Computed values

Formula; Symmetry; Method; Result; experiment
Ta; Pm-3n; r2SCAN; "D(E) averaged from about 0.2 eV below to about 0.2 eV above EF 0.770 states/eV per atom; modulus of rigidity (Hill average) 69.21 GPa; Young's modulus E in the Hill approximation 186.7 GPa; C11 316.5 GPa; C12 150.8 GPa; C44 61.35 GPa"; Ta (Im-3m): shear modulus = 69 GPa (0 K), Young's modulus = 186 GPa (bulk)
tetragonal AgCu; P4/mmm; LAK; D(E) averaged from about 0.2 eV below to about 0.2 eV above EF 0.268 states/eV per atom; -